First-principles data

r²SCAN gives W₂OsN (P-6m2, hexagonal) a calculated band gap of 0.00 eV.
r²SCAN predicts that GaAl7Sb8 (P3m1) has a shear modulus of 32 GPa and a Young's modulus of 81 GPa.